According to r²SCAN+rVV10 with independent particles and HSE06's gap, where absorption reaches 1 per μm, HgIn2Se2 in P-6m2 has a threshold energy hν for an absorption coefficient of 1 per micron of 1.36 eV.

According to r²SCAN+rVV10 with independent particles and HSE06's gap, where absorption reaches 1 per μm, CsBrCl4 in I4/mcm, #140 (remark: by direct transitions alone, 0.22 eV above the indirect gap) has a threshold energy hν for an absorption coefficient of 1 per micron of 3.58 eV.

According to r²SCAN+rVV10 with independent particles and r²SCAN+rVV10's gap, where absorption reaches 1 per μm, K3Au3BiSb in R3m, #160 has a threshold energy hν for an absorption coefficient of 1 per micron of 1.08 eV.

At the r²SCAN with independent particles and G0W0's gap, where absorption reaches 1 per μm level, Te2Se in C2, #5 (remark: by direct transitions alone, 0.08 eV above the indirect gap) shows a threshold energy hν for an absorption coefficient of 1 per micron of 0.91 eV.

At the r²SCAN with independent particles and r²SCAN's gap, where absorption reaches 1 per μm level, ZnGeAsP in I212121 shows a threshold energy hν for an absorption coefficient of 1 per micron of 1.30 eV.

According to an independent-particle absorption spectrum (r²SCAN, shifted to HSE06's gap), Ca3Ge3Te2S4 in P-3m1, #164 (remark: by direct transitions alone, 0.04 eV above the indirect gap) has a threshold energy hν for an absorption coefficient of 1 per micron of 1.29 eV.

At the an independent-particle absorption spectrum (r²SCAN+D4, shifted to HSE06's gap) level, ScTi2S4Cl3 in P-3, #147 shows a threshold energy hν for an absorption coefficient of 1 per micron of 0.78 eV, an ion-clamped dielectric constant within the independent-particle approximation (IPA) of 8.77, a Δn(ω→0) in the IPA of 0.960, an index of refraction n(λ → ∞) at the independent-particle level of 2.96 and a computed optical absorption edge minus bandgap of 0.12 eV.

At the r²SCAN+rVV10 with independent particles and r²SCAN+rVV10's gap, where absorption reaches 1 per μm level, LiMgSb in P63mc (remark: by direct transitions alone, 0.69 eV above the indirect gap) shows a threshold energy hν for an absorption coefficient of 1 per micron of 2.14 eV.